{"compound": "amorphous InGaZnO4 quenched at 270 K/ps", "system": "Zn atom (bonded to 4 O; 3.90 Å from the defect) at an O vacancy (charge 0; the missing O was bonded to 2 In and 1 Zn; nearest metals Zn at 1.7 Å, In at 1.9 Å, In at 2.4 Å, Zn at 2.9 Å and Zn at 3.1 Å)", "method": "r2SCAN", "remark": "not checked against measurements; a learned potential made the glass; with the core hole its sign may differ", "initial-state zinc 1s core-electron binding energy minus its mean value in the film without defects [eV]": 0.36, "initial-state Zn 1s core-level binding energy shift relative to the same atom in the defect-free structure [eV]": 0.28}